Simulation summary

The (010) surface of MgTe (Pmmn) (7.0 Å film) was studied in SCAN+rVV10 (remark: doubtful: it includes the strain energy of another functional's geometry), where its specific surface energy equals 0.4 J/m^2.

Within HSE, the Hf₃ZrCN₂ (112̄0) surface (R3m) (4.8 Å thick) (remark: doubtful: it includes the strain energy of another functional's geometry) is found to have a specific surface energy of 2.7 J/m^2.

the CsHg₂GaTe₄ (001) surface (I222) (14.1 Å thick) was studied in PET-OMat-S (machine-learned potential), where its specific surface energy equals 0.1 J/m^2.

the AgCdGaTe₃ (010) surface (Cm) (4.4 Å thick) was studied in r2SCAN+D3(BJ), where its specific surface energy equals 0.3 J/m^2.

the Ba₃Ge₄ (100) surface (Immm) (4.2 Å thick) was studied in GGA-PBEsol, where its specific surface energy equals 0.6 J/m^2.

The (10-11) surface of Ba4Zn2In (R-3m) (14.6 Å film) was studied in GGA-PBEsol, where its specific surface energy equals 0.5 J/m^2.

the BaFe₂Si₂ (101) surface (I4/mmm) (11.4 Å thick) was studied in r²SCAN (remark: doubtful: the reference from which the result counts may be unsound), where its specific surface energy equals 0.8 J/m^2.

Within HSE, the RhCoCu₂Al₆ (112̄0) surface (P3m1) (6.1 Å thick) (remark: doubtful: it includes the strain energy of another functional's geometry) is found to have a specific surface energy of 1.6 J/m^2.